Calculated properties

At the r2SCAN+rVV10 level, BaSn2S5 in Pccn shows a valence-band separation Ev1 − Ev2 of 0.00 eV.